[rev-vdW-DF2] CH2CHCHCH2(ads) → CH2CHCHCH(ads) + H(ads) on the Ru(10-11) surface (remark: not checked against measurements): reaction energy (each species adsorbed separately) = -0.34 eV
[ωB97M-V//ωB97X-D3(BJ)] gas-phase dissociative ionization e⁻ + GeCl3(OMe) → GeCl2(OMe) + Cl⁺ + 2 e⁻ (remark: not checked against measurements): thermochemical threshold energy at 0 K = 16.86 eV
[DD-r2SCAN] β-Ga2O3 in C2/m, Sn on Ga's site next to a vacancy of Ga, in its lowest form at each charge (remark: its two charges lie on unlike sites or axes; not checked against measurements): transition level above valence band (0/-2) = 2.66 eV, pressure coefficient of the transition level's height above the valence band (0/-2) = 15 meV/GPa, pressure coefficient of the transition level's depth below the conduction band (0/-2) = 30 meV/GPa
[PBE0-D3(BJ)//ωB97X-D3(BJ)] CO⁺ + RuF(CO) + 2e⁻ fragmentation channel of gas-phase RuF(CO)2 under electron impact (remark: not checked against measurements): thermochemical threshold energy at 0 K = 16.35 eV
[PBEsol on r2SCAN+rVV10 geometries] rutile TiO2 with 3 Sc for Ti and 1 interstitial Sc in 12 formula units, lowest arrangement found, stress-free, space group P1, the ideal rutile cell's axes a ≤ b (remark: not checked against measurements; the rutile cell can't hold a distortion that may lower it): mean Born effective charge of Ti along a = 5.07 e, mean Born effective charge of Ti along b = 5.58 e, mean Born effective charge of Ti along c = 6.23 e, mean Born effective charge of Sc along a = 3.94 e, mean Born effective charge of Sc along b = 4.10 e, mean Born effective charge of Sc along c = 4.82 e
[DFT-r2SCAN] amorphous oxide with a metal composition of In:Ga:Zn = 3:1:2, In atom (neighbours O at 2.09, 2.09, 2.15, 2.19 and 2.26 Å; nearest metal Zn at 2.96 Å; 4.9 Å from the defect) at an O vacancy (charge +1; the missing O was bonded to 2 In, 1 Ga and 1 Zn; nearest metals Ga at 1.8 Å, In at 2.2 Å, In at 2.6 Å, Zn at 2.7 Å and Ga at 3.7 Å) (remark: not checked against measurements; a learned potential made the glass; it may ionize in a larger cell; this method's Ga and In couplings were 30 to 70% too small in two measured radicals; the isotropic part lacks core polarization; this form is never the stable one in HSE06): isotropic ¹¹⁵In hyperfine coupling = 50.6 MHz, principal ¹¹⁵In hyperfine value (smallest in size) = 49.9 MHz, principal ¹¹⁵In hyperfine value (middle in size) = 50.0 MHz, principal ¹¹⁵In hyperfine value (largest in size) = 52.0 MHz
[r2SCAN+rVV10] Y-doped polar orthorhombic (Pca2_1) ZrO2 with Y on 6.25% of cation sites, compensating vacancies on 1.56% and uncompensated vacancies on 1.56% of the O sites, fully relaxed, one Zr30Y2O62 special quasirandom structure (SQS), single-domain, x_1 along the long axis and x_3 along P, with P referenced to fluorite: clamped-ion piezoelectric constant e33 = 0.60 C/m², internal-strain part of the piezoelectric constant e33 = -2.22 C/m², clamped-ion elastic constant C33 = 411 GPa
[transition-state theory on optB88-vdW//r2SCAN+rVV10] bare Mo(110), reaction [C4H10N]* + MoCl5 → Cl* + [C4H10N]MoCl4* at a full inhibitor layer of butylamine (bound by BuNH2 → C4H10N* + ½ H2; 5.9 per nm²), less one molecule per cell,, 1.54 nm² cell, gas at 10 Pa (remark: not checked against measurements; from a constrained structure, not a true saddle; the adsorbed precursor is ionized, so this holds only at about one per cell; the top may be a constrained point on the way into the layer; with estimated vibrations): Arrhenius activation energy of the reaction from the adsorbed state (400 °C) = 0.64 eV, log10 of the rate constant of the reaction from the adsorbed state in s⁻¹ (400 °C) = 7.3